| Compound | Space group | Case | Method | Remark | Surface energy [J/m²] |
|---|---|---|---|---|---|
| Rh2O3 | Pbcn | (102) surface | r²SCAN | - | 1.88 |
| Ir32In15B32P | C2/m | (20-1) surface | r²SCAN | - | 1.64 |
| Mg4CdTe5 | P3m1 | (11-21) surface | r2SCAN+rVV10 | - | 0.47 |
| In2K3Te4 | P-1 | (100) slab | r²SCAN | - | 0.10 |
| Ag3In2 | P-3m1 | (12-32) slab | r²SCAN | - | 0.44 |
| MgCuAl2 | Cmcm | (112) surface | r²SCAN | - | 1.14 |
| Ta11Al4 | P42/mnm | (001) surface | r²SCAN | - | 2.46 |
| BiS3Sb | Pnma | (101) slab | r2SCAN+D4 | - | 0.30 |
| Al5NiY | P4/mmm | (112) slab, no spin | r²SCAN | - | 1.31 |
| Ba2Si | Pnma | (001) slab | r2SCAN+rVV10 | - | 0.56 |
| La4SSb3 | P2/c | (111) slab | r²SCAN | - | 0.74 |
| Ho3NTl | Pm-3m | (211) slab | r²SCAN | - | 1.43 |
| Bi11F36Mn | C2 | (011) slab | r²SCAN | - | 0.45 |
| MoSe7F48 | R-3 | (01-12) surface | r2SCAN+rVV10 | - | 0.11 |
| Ba3O2 | I4_1md | (101) slab | r²SCAN | - | 0.33 |
| alacranite (As8S9) | - | (011) slab | r2SCAN+rVV10 | - | 0.19 |
| Pb8In15AlO40 | Cm | (010) surface | r²SCAN | - | 0.80 |
| AlAsGa2Se3 | P1 | (1-10) slab | r²SCAN | may be polar | 0.59 |
| Ge2HgO5 | P-1 | (101) slab | r²SCAN | - | 0.75 |
| O23Pb24Se | Amm2 | (102) slab | r2SCAN+rVV10 | - | 0.30 |
| NaBiTe2 | R-3m | (0001) surface | r2SCAN+rVV10 | - | 0.44 |
| BiS3Sb3Te3 | Cm | (010) slab | r2SCAN+rVV10 | - | 0.48 |
| Cu2GeS2Te2Zn | C2 | (111) slab | r²SCAN | may be polar | 0.43 |
| GdLiTe2 | P3m1 | (11-20) slab | r²SCAN | - | 0.51 |